{"compound": "Ac₂NiMnO₆", "space_group": "I4/m, no. 87", "system": "transition: Curie", "method": "r2SCAN+U fit to orders, mean field", "T_C^MFA (total-energy mapping) [K]": 495}
{"compound": "CoCrO3", "space_group": "R3c", "system": "transition: Curie", "method": "r2SCAN+rVV10 fit to orders, mean field", "T_C^MFA (total-energy mapping) [K]": 171}
{"compound": "CrMoO(PO₄)", "space_group": "C2/c, no. 15", "system": "transition: Curie", "method": "r2SCAN+rVV10 fit to orders, mean field", "T_C^MFA (total-energy mapping) [K]": 1105}
{"compound": "LiNiMn2F7", "space_group": "P-1", "system": "transition: Curie", "method": "r2SCAN+U fit to orders", "T_C^MFA (total-energy mapping) [K]": 68, "Weiss temperature θ from a fit to spin-configuration energies [K]": -37, "magnon band width W_mag (fit to spin configurations) [meV]": 25, "spin wave stiffness coefficient from exchange constants fitted to spin configurations [meV Å²]": 12}
{"compound": "CoMnF4", "space_group": "Cmmm", "system": "transition: Curie", "method": "r2SCAN+U fit to orders, mean field", "T_C^MFA (total-energy mapping) [K]": 87}
{"compound": "perovskite YTiO3", "space_group": "Pnma", "method": "r2SCAN fit to orders, mean field", "T_C^MFA (total-energy mapping) [K]": 187}
{"compound": "Pb₂Mn₇O₉", "space_group": "Imm2, no. 44", "system": "transition: Curie", "method": "r2SCAN+U fit to orders", "T_C^MFA (total-energy mapping) [K]": 428, "Weiss temperature θ from a fit to spin-configuration energies [K]": -990, "magnon band width W_mag (fit to spin configurations) [meV]": 81}
{"compound": "Fe3V3O10", "space_group": "P-1", "system": "transition: Curie", "method": "r2SCAN+U fit to orders", "T_C^MFA (total-energy mapping) [K]": 360, "Weiss temperature θ from a fit to spin-configuration energies [K]": -206}
{"compound": "CoMnIn₂O₆", "space_group": "P2₁/c, no. 14", "system": "transition: Curie", "method": "r2SCAN+U fit to orders", "T_C^MFA (total-energy mapping) [K]": 153, "Weiss temperature θ from a fit to spin-configuration energies [K]": 152, "magnon band width W_mag (fit to spin configurations) [meV]": 60, "spin wave stiffness coefficient from exchange constants fitted to spin configurations [meV Å²]": 55}
{"compound": "Cs₃Co₂O₅", "space_group": "P2₁2₁2₁, no. 19", "system": "transition: Curie", "method": "r2SCAN+U fit to orders", "T_C^MFA (total-energy mapping) [K]": 919, "Weiss temperature θ from a fit to spin-configuration energies [K]": -957, "magnon band width W_mag (fit to spin configurations) [meV]": 123, "spin wave stiffness coefficient from exchange constants fitted to spin configurations [meV Å²]": 1507}
{"compound": "CrMoBr₂Cl₄", "space_group": "Fdd2, no. 43", "system": "transition: Curie", "method": "r2SCAN+U+rVV10 fit to orders", "T_C^MFA (total-energy mapping) [K]": 74, "Weiss temperature θ from a fit to spin-configuration energies [K]": 74, "magnon band width W_mag (fit to spin configurations) [meV]": 23, "spin wave stiffness coefficient from exchange constants fitted to spin configurations [meV Å²]": 28}
{"compound": "inverse spinel CoFe₂O₄", "space_group": "Imma, no. 74", "system": "transition: Curie", "method": "r2SCAN+U fit to orders, mean field", "T_C^MFA (total-energy mapping) [K]": 936}
{"compound": "NiMnF₆", "space_group": "R3̄, no. 148", "system": "transition: Curie", "method": "r2SCAN+U fit to orders, mean field", "T_C^MFA (total-energy mapping) [K]": 63}
{"compound": "AlCrO₃", "space_group": "R3c, no. 161", "system": "transition: Curie", "method": "r2SCAN+U fit to orders, mean field", "T_C^MFA (total-energy mapping) [K]": 99}
{"compound": "Na₂MnF₄", "space_group": "P1, no. 1", "system": "transition: Curie", "method": "r2SCAN fit to orders", "T_C^MFA (total-energy mapping) [K]": 91, "Weiss temperature θ from a fit to spin-configuration energies [K]": -85, "magnon band width W_mag (fit to spin configurations) [meV]": 13}
{"compound": "V₂O₃", "space_group": "Cmc2₁, no. 36", "system": "transition: Curie", "method": "r2SCAN+U fit to orders, mean field", "T_C^MFA (total-energy mapping) [K]": 289}
{"compound": "NbVO₄", "space_group": "I4₁md, no. 109", "system": "transition: Curie", "method": "r2SCAN+rVV10 fit to orders", "T_C^MFA (total-energy mapping) [K]": 205, "Weiss temperature θ from a fit to spin-configuration energies [K]": 205, "magnon band width W_mag (fit to spin configurations) [meV]": 111, "spin wave stiffness coefficient from exchange constants fitted to spin configurations [meV Å²]": 68}
{"compound": "TiVF6", "space_group": "P312", "method": "r2SCAN+U fit to orders, mean field", "T_C^MFA (total-energy mapping) [K]": 113}
{"compound": "LuVO3", "space_group": "Pnma", "method": "r2SCAN fit to orders, mean field", "T_C^MFA (total-energy mapping) [K]": 133}
{"compound": "Ba₂MnUO₆", "space_group": "Fm3̄m, no. 225", "method": "r2SCAN+U fit to orders, mean field", "T_C^MFA (total-energy mapping) [K]": 56}
{"compound": "NaMn₂F₅", "space_group": "P1̄, no. 2", "system": "transition: Curie", "method": "r2SCAN fit to orders, mean field", "T_C^MFA (total-energy mapping) [K]": 102}